Simulation summary

According to HSE06, a single N-for-O substitution in a low-density model of amorphous InGaZnO₄ at 5.24 g/cm³ (at an O site originally bonded to Ga at 1.87 Å, In at 2.11 Å, In at 2.15 Å) (remark: a learned potential made the glass; not checked against measurements, and a related check on crystals missed; a single hole may be bound too weakly; one site in one model) has a correlation energy U including structural relaxation of -0.40 eV. According to r²SCAN, a C dangling bond (backed by three C, a C on a Si site of the top layer) near the interface of SiO2 on the polar faces of 4H-SiC (model 4) (1.1 Å into the 4H-SiC from interface 1, the Si face, (0001), of 4H-SiC against SiO2) (remark: one site in one model; the same calculation in HSE06 failed its lab check) has a disproportionation energy U_eff for 2 D^q → D^(q+1) + D^(q−1), q = 0 of 1.83 eV. According to HISS, a Si monovacancy near the SiO₂/Si(001) interface (model 3) (8.8 Å into the Si from interface 2, at a site bonded to 4 Si) (remark: one site in one model; the same calculation in HSE06 missed its lab check) has a disproportionation energy U_eff for 2 D^q → D^(q+1) + D^(q−1), q = +1 of 0.40 eV.